Simulation summary

## monoclinic BaZnMoF₇ (barium zinc molybdenum fluoride) [P2₁/c]
r²SCAN+U results
average electron effective mass: 0.61 m₀

## NdPt4Ge12 [Im-3]
r2SCAN results
Nd 5d PDOS at EF (states/eV/Nd atom): 0.49
Pt 5d PDOS at EF (states/eV/Pt atom): 0.16
Ge 4s PDOS at EF (states/eV/Ge atom): 0.043
Ge 4p PDOS at EF (states/eV/Ge atom): 0.58